Calculated properties

compound  case  method  remark  result
a-InGaZnO₄ (6.9 OH/nm²)  band of the bend of OH bonded to two Zn (mixed with the bend of OH bonded to Ga and In; the lower in wavenumber of 2 such; one mode per cell) at the reacting site before the step O-H* + O-AlMe2* → (O)2AlMe* + CH4 (earlier: AlMe3 monomer binds at O-H and loses Me as CH4), lateral cell size 1.2 nm²  DFT (PBEsol)  not checked against measurements; one small patch, and a learned potential made the glass; rough, from few k-points  infrared intensity per cell, sum of the two in-plane polarizations 80 km/mol
hydroxylated m-HfO₂(1̄11) with 2.3 terminal and 2.3 bridging OH groups per nm²  band of the skeletal bend at Mo bonded to Cl and four O (mixed with the skeletal bend at Hf bonded to seven O; one mode per cell) at the reacting site before the step O-H* + O-MoO2Cl* → (O)2MoO2* + HCl (earlier: MoO2Cl2 binds at O-H and loses Cl as HCl), lateral cell size 1.3 nm²  r2SCAN+rVV10  not checked against measurements; other bonds also changed, which the equation doesn't show; less sure, as it couples to atoms that were held  IR intensity per cell from the dynamic dipole normal to the surface 0.0 km/mol